Computed values

Calculations on MgMoSe4 [P2/c] with WC yield a V/N of 23 Å³ per atom.
Calculations on Mg4PdTl [I422] with DFT-LDA yield a V/N of 20 Å³ per atom.